When SnPdF$_6$ [P$\bar{3}$1c, no. 163] is calculated with DFT-r2SCAN, the formation energy from the elements is -2.22 eV atom⁻¹.
We ran DFT-r2SCAN on Zn$_3$PdY$_3$Ge$_2$ [P$\bar{6}$2m, no. 189] and found that its formation energy from the elements is -0.81 eV atom⁻¹.
When NiCu2Al3 [Cmmm] is calculated with DFT-r2SCAN, the formation energy from the elements is -0.36 eV atom⁻¹.
We ran DFT-r2SCAN on Sr4OF6 [P42/nmc] and found that its formation energy from the elements is -3.98 eV atom⁻¹.
We ran r2SCAN+U on Cr$_7$Ba$_2$O$_{14}$ [R$\bar{3}$m, no. 166] and found that its formation energy from the elements is -2.45 eV atom⁻¹.
We ran DFT-r2SCAN on PdCu$_3$Cs$_2$F$_{12}$ [R$\bar{3}$m, no. 166] and found that its formation energy from the elements is -2.11 eV atom⁻¹.
We ran r2SCAN+rVV10 on C$_7$H$_{10}$N$_2$O$_5$ [P2$_1$, no. 4] and found that its formation energy from the elements is -0.47 eV atom⁻¹.
We ran r2SCAN+rVV10 on In$_2$CaI$_2$Br$_2$ [C2/m, no. 12] and found that its formation energy from the elements is -1.21 eV atom⁻¹.